Crystal  Case  Method  Remark  Core-level W 4f7/2 binding energy (from the Fermi level, calibrated to one measured line) [eV]  Core-level W 4f7/2 binding-energy shift (relative to the substrate's own line) [eV]
bare W(110)  surface W atom (bonded to 10 W, and to Br of the adsorbate; level with the adsorbate-free surface's top heavy atom; one of 4 alike) beside reacted HfBr4 (split into Br2Hf (on W) and 2 × Br (on W)), coverage 0.88 per nm²  PBEsol ΔSCF on r2SCAN+rVV10 geometries  its lab check passed, but had no case like this; other products may be lower  31.22  -0.17